DFT results

We ran DFT-PBE on MnNbP in Pnma, no. 62 and found that its magnetic moment is 0.35 μB per atom.

When MnO in R$\bar{3}$m, no. 166 ([11$\bar{2}$0] axis strained uniaxially by +2%) is calculated with SCAN, the magnetic moment is 0.00 μB per atom.